Computed values

Within r2SCAN+U, Y₂W₂O₇ (space group C2/m) is found to have a computed Kane energy EP of the lowest direct interband transition of 0.15 eV, a computed optical absorption edge minus bandgap of 0.09 eV, a birefringence Δn at 589 nm of 0.464 and a refractive index n (λ = 589 nm) of 2.37. Within r2SCAN+rVV10, ZnBe₃Se₄ (space group P4̄3m) is found to have a computed Kane energy EP of the lowest direct interband transition of 0.00 eV.